{"formula": "cubic diamond (carbon)", "case": "Ru interstitial defect", "xc": "r2SCAN", "remark": "this charge state isn't settled", "distance from the Ru atom to its nearest neighbour, C (charge 0) [Å]": 1.80}